Simulation summary

ZrO<sub>2</sub> (polar orthorhombic Pca2₁) doped with Sr on 3.12% of the cation sublattice and charge-balanced by vacancies on 1.56% of O sites, (111) thin film, in-plane biaxial strain +1%, one Zr<sub>31</sub>SrO<sub>63</sub> quasirandom supercell, homogeneous ferroelectric switching along the polar/spacer layer-exchange path by r²SCAN+rVV10 → mean travel of the anions relative to the cations 0.521 Å, effective charge of an anion over its travel -1.97 e
HfO<sub>2</sub> (polar orthorhombic, No. 29) doped with Al and Nb on 3.12% and 3.12% of the cation sites respectively, no applied stress, one quasirandom Hf<sub>30</sub>AlNbO<sub>64</sub> supercell, single-domain homogeneous reversal by way of the T phase (P4_2/nmc) by r²SCAN+rVV10 (remark: the tetragonal structure is distorted) → mean travel of the anions relative to the cations 0.548 Å, effective charge of an anion over its travel -1.95 e
wurtzite GaN with Zn on 8.33% of the cation sites and Si on 8.33% of the cation sites, stress-free, one quasi-random Ga40Zn4Si4N48 cell, uniform polarization reversal through the layered hexagonal structure by r²SCAN+rVV10 → mean travel of the anions relative to the cations 1.272 Å, effective charge of an anion over its travel -2.97 e
ZrO<sub>2</sub> (polar orthorhombic, No. 29) doped with Y and Ta on 6.25% and 6.25% of the cation sites respectively, mechanically free, single SQS configuration Zr<sub>28</sub>Y<sub>2</sub>Ta<sub>2</sub>O<sub>64</sub>, uniform polarization flip, spacer layers turn polar and polar layers turn into spacers by r²SCAN+rVV10 → mean travel of the anions relative to the cations 0.572 Å, effective charge of an anion over its travel -1.97 e
HfO<sub>2</sub> (polar orthorhombic Pca2₁) doped with Ca on 3.12% of the cation sublattice and charge-balanced by vacancies on 1.56% of O sites, (001) thin film, in-plane biaxial strain 0%, one Hf<sub>31</sub>CaO<sub>63</sub> quasirandom supercell, homogeneous ferroelectric switching along the polar/spacer layer-exchange path by r²SCAN+rVV10 → mean travel of the anions relative to the cations 0.545 Å, effective charge of an anion over its travel -1.95 e
HfO<sub>2</sub> (polar orthorhombic, No. 29) doped with La and Mo on 12.5% and 6.25% of the cation sites respectively, mechanically free, single SQS configuration Hf<sub>26</sub>La<sub>4</sub>Mo<sub>2</sub>O<sub>64</sub>, uniform polarization flip, spacer layers turn polar and polar layers turn into spacers by r²SCAN+rVV10 → mean travel of the anions relative to the cations 0.487 Å, effective charge of an anion over its travel -1.96 e
polar orthorhombic (Pca21) HfO2 with Zr on 75% of the cation sites, stress-free, one quasi-random Zr24Hf8O64 cell, uniform polarization reversal with oxygen crossing the cation planes, through Pbcm by r²SCAN+rVV10 → mean travel of the anions relative to the cations 0.693 Å, effective charge of an anion over its travel -2.03 e
Ca-doped polar orthorhombic (Pca2_1) ZrO<sub>2</sub> with Ca on 3.12% of cation sites, compensating vacancies on 1.56% and uncompensated vacancies on 1.56% of the O sites, mechanically free, single SQS configuration Zr<sub>31</sub>CaO<sub>62</sub>, uniform polarization flip, spacer layers turn polar and polar layers turn into spacers by r²SCAN+rVV10 → mean travel of the anions relative to the cations 0.553 Å, effective charge of an anion over its travel -2.09 e